* ZrSnS4 [P2/m]: PBE+D3(BJ) energy of formation -1.04 eV/atom
* ordered In0.5Al0.5As0.5Sb0.5 [Pmn21, No. 31]: r²SCAN+D3(BJ) (remark: doubtful: it includes the strain energy of another functional's geometry) energy of formation -0.32 eV/atom
* FeCu4Al5 [P4/mmm, No. 123]: r²SCAN (remark: doubtful: it includes the strain energy of another functional's geometry) energy of formation -0.22 eV/atom
* CoPdNi6Ge4Si4 [Cm, No. 8]: GGA-PBE energy of formation -0.40 eV/atom
* Mo2Au [P-3m1, No. 164]: GGA-PBE energy of formation 0.44 eV/atom
* ordered AlP0.6Sb0.4 [C2, No. 5]: WC (remark: doubtful: it includes the strain energy of another functional's geometry) energy of formation -0.38 eV/atom
* In5AlAsNSb4 [Pm, No. 6]: GGA-PBEsol (remark: doubtful: it includes the strain energy of another functional's geometry) energy of formation 0.02 eV/atom
* ordered Cd0.5Zn0.5Cl2 [C2/m, No. 12]: PBE+D3 (remark: doubtful: it includes the strain energy of another functional's geometry) energy of formation -1.18 eV/atom